Sc6FeTe2 in P-62m, hexagonal | r2SCAN | mean screening shift of Sc 2p3/2 -0.15 eV
bcc Fe(310) surface in Im-3m, cubic | r²SCAN+rVV10 | surface energy 2.80 J/m2; vs lab value: Fe (Im-3m): mean surface energy = 2.1 J/m² (generally measured just below the melting point)
SrNi2As2(105) surface in I4/mmm, tetragonal, NSP calculation | r2SCAN | work function 3.16 eV
Sr4In3 in C2/c, monoclinic | r2SCAN | theoretical band gap 0.00 eV